Compound; System; Method; Remark; Transition-state energy relative to the adsorbed state [eV]; ETS relative to separated reactants [eV]; Barrier for the back reaction of the adsorbed products [eV]; Overall kinetic barrier for reaction and desorption (largest cumulative climb between any state and a later one) [eV]
β-Si3N4(0001) with mixed NH2 (6.0 per nm²) and NH (6.0 per nm²) termination; "reaction Hf-N-H* + SiH2Cl2 → Hf-N-SiH2Cl* + HCl (next cycle's ligand exchange; following N-H* + HfCl4 → N-HfCl3* + HCl and then N-HfCl3* + NH3 → N-HfCl2(NH2)* + HCl and then N-HfCl2(NH2)* + NH3 → N-HfCl(NH2)2* + HCl and then N-HfCl(NH2)2* + NH3 → N-Hf(NH2)3* + HCl; the grafted Hf is bonded to one N and two NH2 of the surface), 1.50 nm² simulation cell"; RPBE//r²SCAN+rVV10; "r2SCAN+rVV10 missed its lab check on barriers; a barrierless path may exist; other bonds change too; the saddle covers only part of the step"; 0.98; 0.14; 0.30; 1.04